Simulation summary

crystal  space group  case  method  remark  result
Sn3GeO8  Pmmm  neutral O vacancy (site 4 of 4), 24-atom cell, from the pure elements  DFT-LDA  doubtful: it includes the strain energy of another functional's geometry  defect formation energy 4.45 eV
BaMg2Au2  I4/mmm  neutral interstitial Au (Au_i), 25 atoms per supercell  HSE12  -  density of states within about 0.4 eV of the Fermi energy 0.411 states/eV per atom
KH8N3  C222_1  neutral H vacancy (V_H) (site 1 of 4), 48 atoms per supercell  MGGAC  -  net spin magnetisation per cell 0.999 Bohr magnetons; highest spin moment of any atom 0.625 Bohr magnetons
YbAl2Ge2 (0001) surface  P-3m1  film 6.7 angstroms in thickness  r²SCAN  -  average nearest-neighbour interatomic distance 2.578 Å; shortest interatomic distance 2.446 Å
Sc2Pd4ZnIn (10-10) surface  R-3m  film 3.9 angstroms in thickness  r²SCAN  -  density of states within about 0.2 eV of the Fermi energy 0.538 states/eV per atom
Ru2PtGa3  P4/mmm  neutral Pt vacancy (V_Pt), 24 atoms per supercell, pure elements as reference  r²SCAN+D3(BJ)-ATM+SOC  -  defect formation energy 1.19 eV
HfMoN2  P-6m2  neutral interstitial Mo (Mo_i), 32 atoms per supercell, pure elements as reference  HSE  doubtful: it includes the strain energy of another functional's geometry  defect formation energy 4.65 eV
TiSn3S2Se6  Cm  -  r²SCAN+D3(BJ)  -  atomic volume 24.7 Å3/atom
Ge9Si5  Cm  neutral interstitial Si (Si_i), 42-atom cell, Si-rich growth conditions  mBEEF  doubtful: it includes the strain energy of another functional's geometry  defect formation energy 4.84 eV
Pd9GaSn2  P4/mmm  -  SCAN  -  heat of formation -0.48 eV atom⁻¹
Ga4Al3P3As4  Imm2  neutral As antisite on the P site (As_P) (site 3 of 3), 28 atoms per supercell  HSE  -  calculated max. energy gap near E_F 1.987 eV; calculated E_gap (HOMO-LUMO) 1.987 eV
Hf3Sn2S5Se5  P3m1  neutral Se vacancy (site 3 of 5), 45-atom cell, from the pure elements  SevenNet-l3i5 (machine-learned potential)  doubtful: it includes the strain energy of another functional's geometry  defect formation energy 2.60 eV